Simulation summary

formula & space group & theory & E_above_hull [meV per atom] & atomization energy per atom [eV/atom] & density [g cm⁻³] \\
\hline
BaSe2S & P-421m & r2SCAN+rVV10 & 52 & 3.91 & 4.96 \\